DFT results

At the HSE06 level, a F–H defect pair (F_O–H_i) in m-zirconium dioxide (charge +1, spin 1/2, on the O site with 3 Zr at a mean 2.09 Å, about C1 symmetry, nucleus: Zr with 7 O at 2.08 to 2.25 Å, 3.25 Å from the atom with the most spin) (remark: hardly checked against measurements for such a metal; this charge is never the stable one; much of the isotropic part may be the PAW potential's error; the isotropic part is numerically unsure by about 3 MHz; the orbital term is left out, and may be large; the isotropic part lacks core polarization) shows an isotropic ⁹¹Zr hyperfine coupling a of 23.9 MHz.